First-principles data

| Crystal | Case | Theory | WF [eV] |
|---|---|---|---|
| rutile-type vanadium(II) fluoride | (0 0 1) surface, slab thickness = 4.9 Å | DFT (PBEsol) | 2.80 |